Task: estimate the r2SCAN on HSE06 geometries result for the (Zr<sub>In</sub>–V<sub>In</sub>) defect complex in bixbyite indium oxide (charge -1, spin 1/2, on the In site with 6 O at a mean 2.18 Å and the In site with 6 O at a mean 2.19 Å, about C1 symmetry, nucleus: In with 6 O at 2.14 to 2.20 Å, 4.51 Å from the atom with the most spin) (remark: this charge is never the stable one; the isotropic part lacks core polarization).
Answer: isotropic ¹¹⁵In hyperfine coupling a -34.2 MHz and axial ¹¹⁵In hyperfine coupling b (A∥ = a + 2b) 1.47 MHz

Task: estimate the PBEsol on HSE06 geometries result for the (P<sub>In</sub>–P<sub>In</sub>) defect complex in zincblende indium phosphide (charge +1, spin 1/2, about C1 symmetry, nucleus: In with 4 P at 2.54 to 2.59 Å, 6.42 Å from the atom with the most spin) (remark: this charge is never the stable one; the isotropic part lacks core polarization).
Answer: isotropic ¹¹⁵In hyperfine coupling a 200 MHz and axial ¹¹⁵In hyperfine coupling b (A∥ = a + 2b) 7.93 MHz